Simulation summary

| Crystal | Symmetry | System | Functional | Remark | Result |
|---|---|---|---|---|---|
| ErPdCu4 | F-43m, #216 | - | r²SCAN | 4f moments left out | net magnetization 0.00 μB/atom |
| Ti2NbPd (102) surface | P4/mmm, #123 | - | r²SCAN | - | surface energy γ 2.01 J/m² |
| LiAl3P2Se2 (001) surface | P-4m2, #115 | - | r²SCAN | - | surface energy γ 0.48 J/m² |
| Y3Os | Pnma | - | r²SCAN | - | density 7.06 g/cm3; signed distance to the hull of all other phases (positive above) -20 meV/atom; cohesive energy 5.36 eV/atom; DOS at EF 0.70 per eV per atom |
| Ca2PbO4 | Pbam, #55 | - | r²SCAN+rVV10 | - | calculated minimum direct band gap 2.19 eV |
| YCu2Ge2 | I4/mmm, #139 | - | r²SCAN | - | E_form -0.55 eV/atom |
| InMo3Se3 | P63/m, #176 | - | r²SCAN | - | elastic shear modulus 20 GPa; Young's modulus E 52 GPa |
| Pb8Te | I4/mmm | (210) surface | r²SCAN | - | vacuum work function 4.04 eV |